Calculated properties

| Formula | Space group | Method | Remark | Energy of mixing from SrPdMnGe2 and SrPdMnSi2 in the I-4m2 structure [meV/atom] |
|---|---|---|---|---|
| ordered SrPdMnSi0.5Ge1.5 | C2, No. 5 | HISS | doubtful | -1.287 |